Calculated properties

Task: estimate the PBEsol result for Ti$_{6}$Nb$_{3}$FeIr$_{2}$ in Cmmm, no. 65.
Answer: net magnetic moment 0.0 μB/atom

Q: What does r²SCAN give for La$_{3}$VSb$_{5}$ in P6$_{3}$/mcm, no. 193?
A: The net magnetic moment is 0.2 μB/atom.

Q: What does PBEsol give for MoAsO$_{5}$ in C2/c, no. 15 (at 4 gigapascals)?
A: The net magnetic moment is 0.1 μB/atom.

Q: What does r²SCAN give for Ba2MoWO6 in Fm-3m?
A: The net magnetic moment is 0.2 μB/atom.

Task: estimate the r²SCAN result for Co$_{2}$Ag$_{2}$Cu$_{3}$ in I4mm, no. 107.
Answer: net magnetic moment 0.5 μB/atom

Q: What does TASK give for Mg$_{2}$VO$_{3}$ in Immm, no. 71?
A: The net magnetic moment is 0.0 μB/atom.

Q: What does r²SCAN give for Co$_{2}$Pt$_{2}$Fe in Imm2, no. 44?
A: The net magnetic moment is 1.5 μB/atom.

Q: What does r²SCAN give for RuNiCo6 in Pmm2?
A: The net magnetic moment is 1.4 μB/atom.

Q: What does TPSS give for CaNiO$_{2}$ in P4/mmm, no. 123?
A: The net magnetic moment is 0.1 μB/atom.

Q: What does LDA give for TiV$_{2}$NbO$_{8}$ in P2/m, no. 10?
A: The net magnetic moment is 0.2 μB/atom.

Task: estimate the PBEsol+SOC result for YCo$_{3}$Ni$_{2}$ in P6/mmm, no. 191 (moments aligned ↑↑↓).
Answer: net magnetic moment 0.0 μB/atom

Task: estimate the r²SCAN result for Mn$_{3}$Fe$_{6}$Ni$_{4}$Pt$_{2}$ in P$\bar{1}$, no. 2.
Answer: net magnetic moment 2.1 μB/atom

Task: estimate the TM result for NbCr$_{2}$Se$_{5}$S in Cm, no. 8.
Answer: net magnetic moment 0.6 μB/atom

Task: estimate the PBEsol result for RbFeF$_{6}$ in R$\bar{3}$m, no. 166 (with the lattice vectors of RbRuF$_{6}$).
Answer: net magnetic moment 0.4 μB/atom

Q: What does r²SCAN give for Cu2FeAlO4 in P312 (remark: doubtful)?
A: The net magnetic moment is 0.6 μB/atom.

Q: What does vdW-DF-cx give for CrPt2 in Cmcm?
A: The net magnetic moment is 0.9 μB/atom.